According to r2SCAN, the (110) surface of L12 YPt3 in Pm-3m has a work function of 4.26 eV.
At the r²SCAN+U level, Fe15Ge8O36 in P-1 shows a bulk modulus of 143 GPa.